O6RuSr2Ti [P4/mmm, tetragonal] (P4/mmm-type order, 67% pairs of dissimilar atoms) was studied in PBEsol+DMFT, where its largest long-lived d-shell local moment in the paramagnetic state equals 1.113 μ_B, its maximum instantaneous local moment of a d shell equals 1.812 μ_B and its quasiparticle mass renormalisation equals 2.497.
Cd3MgS2Se2 [R-3m, rhombohedral] was studied in SevenNet-l3i5 (machine-learned potential) (remark: without LO-TO splitting), where its highest phonon wavenumber at q = 0 (without LO–TO splitting) equals 257 cm-1.
LiSe2Tm [R-3m, rhombohedral] was studied in GGA-PBEsol, where its magnetization M equals 0.45 μB per atom.
MgVF6 [I4/mmm] was studied in MVS, where its maximum spin magnetic moment on a single atom equals 1.000 μ_B.
HgGeBi2 [I-42d] (-1.6% uniaxial strain along [110]) was studied in r²SCAN, where its density of states N(E) averaged over approximately EF ± 0.2 eV equals 0.148 states/eV per atom, its E(ε) − E(0) equals 1.206 meV per atom and its longitudinal stress in uniaxial tension (+) or compression (−) equals -0.650 GPa.
Within GGA-PBEsol, Ag2Cu3Ru [P3m1, trigonal] is found to have a mean atomic volume of 13.6 Å³ per atom.
Pb4S2SeTe [R-3m] (R-3m order with 20% unlike pairs) was studied in GGA-PBEsol, where its ΔEf equals -0.49 eV per atom.
Within TASK, Ba4I2PbSe [P2/m, monoclinic] is found to have an E_onset (α = 10 μm⁻¹) of 1.804 eV, a spectral reflectance at 589 nm of 20.00 %, an index of refraction at 589 nm of 2.410, a k at 589 nm of 0.649, an index of refraction at 193 nm of 1.829 and a k at 193 nm of 0.718.
Within r2SCAN+SOC, As3Hg3Pb2Sb3Sn [Cm, monoclinic] (remark: doubtful: it includes the strain energy of another functional's geometry) is found to have a ΔEf of 0.04 eV per atom.
Within RPA@r2SCAN, SnTe (tin(II) telluride) [F-43m, cubic] is found to have a total energy with respect to the NiAs structure type of 331.4 meV per atom.
As3Mn4Ru8Sb [Pm-3m, cubic] was studied in AM05, where its density of states N(E) averaged over approximately EF ± 0.4 eV equals 0.609 states/eV per atom, its spin polarisation near the Fermi level equals 74.37 % and its maximum spin magnetic moment on a single atom equals 3.343 μ_B.
Within PET-OMat-S (machine-learned potential), V12Sn2SiGe [Fm-3] is found to have a K0 of 152 GPa.
CdPbSTe [R3m, rhombohedral] (ε_biax = -1.5% in the (0001) plane) was studied in OFR2, where its calculated energy band gap equals 0.18 eV.
Ge4Pb5Si7 [Pm, monoclinic] was studied in HSE, where its density of states N(E) averaged over approximately EF ± 0.4 eV equals 0.167 states/eV per atom.
Within PET-OMat-S (machine-learned potential), GaLi8 [I4/mmm, tetragonal] (remark: doubtful: it relaxed to a cell whose proportions differ from the given one's by over 8%) is found to have an isotropic shear modulus μ (Hill approximation) of 6.89 GPa, an aggregate Young's modulus Y (VRH) of 18.27 GPa, an elastic stiffness c11 of 34.65 GPa, an elastic stiffness c12 of 1.09 GPa, an elastic stiffness c13 of 15.34 GPa and an elastic stiffness c33 of 25.85 GPa.
MoS3 (molybdenum trisulphide) [Cmcm, orthorhombic] was studied in rVV10, where its density of states N(E) averaged over approximately EF ± 0.2 eV equals 0.416 states/eV per atom.
Within GGA-PBEsol, Al2AsGa4N3P2 [R3, rhombohedral] ((0001)-plane biaxial strain: +2.4%, cell clamped out of plane) is found to have a density of states N(E) averaged over approximately EF ± 0.4 eV of 0.088 states/eV per atom, an E(ε) − E(0) of 13.54 meV per atom and an average in-plane stress (tensile positive) of 5.569 GPa.
Within GGA-PBEsol, Eu4MgSr [P4/mmm, tetragonal] (in the unit cell of SrCa4Mg) is found to have an isotropic shear modulus μ (Hill approximation) of 10.82 GPa, an aggregate Young's modulus Y (VRH) of 26.12 GPa, an elastic stiffness c11 of 26.78 GPa, an elastic stiffness c12 of 5.47 GPa, an elastic stiffness c13 of 12.29 GPa and an elastic stiffness c33 of 19.82 GPa.
Within LDA, Ti2BiAs [R-3m] is found to have a density of states N(E) averaged over approximately EF ± 0.2 eV of 0.621 states/eV per atom and a mean Fermi velocity ⟨vF⟩ of 2.655 10⁵ m/s.
As2Mg6Mn [P-62m, hexagonal] (P-62m-type order, 50% pairs of dissimilar atoms) was studied in GGA-PBEsol, where its magnetization M equals 0.40 μB per atom.
Within LDA, I2PdTe [P21/m, monoclinic] (under +1.5% shear between [100] and [010]) is found to have an E(ε) − E(0) of 0.410 meV per atom and a shearing stress of 0.303 GPa.
CuRu3Ta8 [P4/mmm, tetragonal] was studied in GGA-PBEsol, where its ΔEf equals -0.17 eV per atom.
Within GGA-PBEsol, Mg3WN4 [C2/m] is found to have a hole effective mass (harmonic mean over directions) of 0.722 m_e.
Within OFR2, CoIr2PtSi5 [P3m1, trigonal] (remark: doubtful: it includes the strain energy of another functional's geometry) is found to have a ΔEf of -0.42 eV per atom.